When an O atom (bonded to 3 Ga at 1.83 to 1.95 Å) in InGaZnO₄ in a low-density amorphous state at 5.24 g/cm³ (quenched structure 1, no defects) is calculated with LAK on r2SCAN geometries (remark: such values missed their lab check; a learned potential made the glass), the ¹⁷O C_Q is 3.98 MHz.